Simulation summary

Bi2Se3, neutral vacancy on the Se sublattice (V_Se) (3-fold site) in a sheet, 35-atom supercell
functional: DFT-PBE
EA: 4.81 eV